{"formula": "BiVO(PO4)", "sg": "P-1", "xc": "r2SCAN+U and HSE06", "total (electronic + ionic) dielectric constant": 11.9}
{"formula": "monoclinic Ba5SrO6", "sg": "C2/m", "xc": "r²SCAN", "total (electronic + ionic) dielectric constant": 48.0}
{"formula": "elpasolite Cs2NaScF6", "sg": "Fm-3m", "xc": "r²SCAN", "total (electronic + ionic) dielectric constant": 7.0}
{"formula": "monoclinic BaGeV2O8", "sg": "C2/m", "xc": "r²SCAN", "total (electronic + ionic) dielectric constant": 10.5}
{"formula": "Co2V2O7", "sg": "P21/c", "xc": "r2SCAN+U and HSE06", "total (electronic + ionic) dielectric constant": 9.3}
{"formula": "hexagonal zirconium disulfide (ZrS2)", "sg": "P6_3mc", "observed": "ZrS2 (CdI2 type, P-3m1): static permittivity 34.5 (in the basal plane, 298 K, from oscillator fit to reflectance, infrared reflectance)", "xc": "r2SCAN and r2SCAN+rVV10", "total (electronic + ionic) dielectric constant": 29.9}
{"formula": "monoclinic Rb2Na2IrO4", "sg": "P2_1/c", "xc": "r2SCAN and HSE06", "total (electronic + ionic) dielectric constant": 8.2}
{"formula": "K3SbS4", "sg": "Cmc21", "xc": "r2SCAN and r2SCAN+rVV10", "total (electronic + ionic) dielectric constant": 6.9}